- ErAsSe (Pnma), (100) surface: r²SCAN+rVV10 γ_surf 0.59 J/m2
- CuZnS2 (I-42d, #122), (110)-oriented surface: DFT (r2SCAN) γ_surf 0.55 J/m2
- Ta2NbB2 (P4/mbm, #127), (111)-oriented surface: DFT (r2SCAN) γ_surf 3.30 J/m2
- MnHf15O32 (P1, #1), (01-2)-oriented surface: DFT (r2SCAN) γ_surf 1.49 J/m2
- In2SbTe (P4/mmm, #123), (210)-oriented surface: r²SCAN+rVV10 γ_surf 0.51 J/m2
- ScGe2 (Cmcm), (061) surface: r²SCAN+rVV10 γ_surf 1.21 J/m2
- A15 Mo3Ga (Pm-3n), (321) surface: DFT (r2SCAN) γ_surf 2.99 J/m2
- Ta4VSi3 (I4/mcm), (101) surface: DFT (r2SCAN) γ_surf 2.50 J/m2
- CuFeO3 (R-3), (01-15) surface: r²SCAN+U γ_surf 1.35 J/m2
- AgCdGaTe3 (C222_1, #20), (301)-oriented surface: r²SCAN+rVV10 γ_surf 0.43 J/m2
- YCu2Sb2 (Cmcm, #63), (150)-oriented surface: DFT (r2SCAN) (remark: perhaps lowered by a distortion) γ_surf 0.78 J/m2
- Li5Nb6O18 (P1, #1), (012)-oriented surface: DFT (r2SCAN) (remark: may be polar) γ_surf 0.81 J/m2
- La2Ni3Ir (R-3m, #166), (21-31)-oriented surface, without spin polarization: DFT (r2SCAN) γ_surf 1.27 J/m2
- Zr8ON2 (C2/m, #12), (001)-oriented surface: DFT (r2SCAN) γ_surf 1.73 J/m2
- Ba11Sr4PdO16 (I4/mmm, #139), (100)-oriented surface: DFT (PBEsol) γ_surf 0.37 J/m2
- NaSrSb (Pnma), (210) surface: DFT (r2SCAN) γ_surf 0.52 J/m2
- BaMn(AsO4)2 (C2/m, #12), (11-2)-oriented surface: r²SCAN+U γ_surf 0.68 J/m2
- PbMg7Cd24Te32 (Fmm2, #42), (110)-oriented surface: DFT (r2SCAN) γ_surf 0.78 J/m2
- RuSi15N32 (R-3, #148), (02-21)-oriented surface: DFT (r2SCAN) (remark: may be polar) γ_surf 2.22 J/m2
- Lu12Y11MoO26(O2)11 (Cm), (010) surface: DFT (r2SCAN) γ_surf 1.43 J/m2
- Ba3ZnAl4 (Pmmn, #59), (110)-oriented surface: DFT (r2SCAN) γ_surf 0.54 J/m2
- CaNi3Al2 (P6/mmm), (10-10) surface, no spin: r²SCAN+rVV10 γ_surf 1.80 J/m2
- La2Zn3Ga5 (P-4m2, #115), (112)-oriented surface: DFT (r2SCAN) γ_surf 1.04 J/m2
- Cd3BeTe4 (P-43m, #215), (310)-oriented surface: DFT (r2SCAN) (remark: perhaps lowered by a distortion) γ_surf 0.37 J/m2
- LaAu (Cmcm, #63), (110)-oriented surface: DFT (r2SCAN) γ_surf 0.97 J/m2
- ErAgPb (F-43m), (100) surface, another cut: DFT (r2SCAN) γ_surf 1.14 J/m2
- Zn16Si16Sb31N (C2), (111) surface: DFT (r2SCAN) (remark: may be polar) γ_surf 0.67 J/m2
- SrTeO4 (P21/c), (101) surface: r²SCAN+rVV10 γ_surf 0.80 J/m2
- PbTi7O16 (P1, #1), (11-1)-oriented surface: DFT (r2SCAN) γ_surf 1.00 J/m2
- OsSi15C16 (Cm), (021) surface: DFT (r2SCAN) γ_surf 2.61 J/m2
- tetragonal BaNi2As2, (001)-oriented surface, without spin polarization: DFT (r2SCAN) γ_surf 0.73 J/m2
- TaBe3 (R-3m, #166), (01-12)-oriented surface: DFT-LDA γ_surf 3.08 J/m2